crystal; symmetry; case; theory; remark; surface energy per unit area [J/m^2]
Nb4Sn3; I4/mmm; (101) surface, 10.6 Å film; DFT-PBEsol; -; 1.96
Pb3Zn2S5; C2/m, no. 12; (010)-oriented surface, d_slab = 4.1 Å; DFT-r2SCAN; -; 0.22
Li3SbNi2O6; C2/m, no. 12; (010)-oriented surface, d_slab = 8.9 Å; DFT-HSE06; -; 1.23
LiTaCoAl; F-43m, no. 216; (110)-oriented surface, d_slab = 12.5 Å; DFT-r2SCAN; -; 2.35
CuVO3; Cm, no. 8; (010)-oriented surface, d_slab = 6.3 Å; DFT (LDA); doubtful: it includes the strain energy of another functional's geometry; 1.02
PtPd6Ag2; C2/m, no. 12; (100)-oriented surface, d_slab = 12.4 Å; EAM (force field); -; 1.56
CaLa2P; R-3m; (11-20) surface, 6.0 Å film; PET-OMat-S (machine-learned potential); -; 0.65
LaNiGeN; P4/nmm, no. 129; (100)-oriented surface, d_slab = 5.7 Å; MACE-MPA-0 (machine-learned potential); -; 1.16
Sr2MgSn; Fm-3m, no. 225; (110)-oriented surface, d_slab = 11.3 Å; TM; doubtful: it includes the strain energy of another functional's geometry; 0.63
PbSn2S3; P-3m1, no. 164; (11-20)-oriented surface, d_slab = 8.2 Å; DFT (LDA); doubtful: it includes the strain energy of another functional's geometry; 0.38
gallium(II) oxide; Imm2, no. 44; (110)-oriented surface, d_slab = 5.8 Å; PET-OMAD-S (machine-learned potential); -; 1.82
FeCo3; I4/mmm, no. 139; (100)-oriented surface, d_slab = 3.5 Å; DFT-HSE06; doubtful: it includes the strain energy of another functional's geometry; 1.99